1. LaNbO3(TeO3) (P-1): HSE06 formation energy -2.5 eV/atom